Calculated properties

compound & case & theory & remark & Hf 4f chemical shift relative to the same atom in the absence of the defect [eV] \\
\hline
m-phase HfO$_2$(001) on an amorphous SiO$_2$ layer & Hf atom (bonded to 6 O at 2.05 to 2.25 Å; 2.2 Å from the defect's centre; 4.1 Å into the monoclinic HfO2 from the interface) at an O vacancy (charge +1; spin moment 1 μB; 5.9 Å into the monoclinic HfO2 from the interface) in a stack & r2SCAN ΔSCF on HSE06 geometries & atoms' shifts narrowly missed their lab check; one small model of the interface; the mean of any spin-split line; includes a move of the unpaired electrons, which photoemission may not show; the frozen core made Hf's shifts 21% too large in test molecules & -0.21 \\